Simulation summary

| compound | space group | functional | result |
|---|---|---|---|
| Ba₂Sr₆Ni | Fm-3m, #225 | r2SCAN | shortest Sr–Ni distance 2.97 Å; shortest Ba–Sr distance 4.36 Å |
| KAsF6 | R-3m | r2SCAN | F 2p orbital occupancy per atom 5.6; occupied F 2p band center relative to the valence band maximum -1.84 eV |